{"compound": "YScAl2N4 (yttrium scandium aluminum nitride)", "space_group": "R3m", "system": "biaxial ε_∥ = -2.4%, (10-10) plane", "method": "DFT (PBEsol)", "remark": "doubtful: the gap is so narrow that the bands may be crossed or inverted", "calculated smallest direct gap [eV]": 1.067}